Formula & Space group & Method & Computed energy band gap [eV] \\
\hline
rhombohedral Lu2AlGaO6 & R3 & HSE06 & 6.35 \\